| crystal | space group | theory | density of states within about 0.4 eV of the Fermi energy [states/eV per atom] |
|---|---|---|---|
| SrAg3Se3 | R-3, rhombohedral | r2SCAN | 0.667 |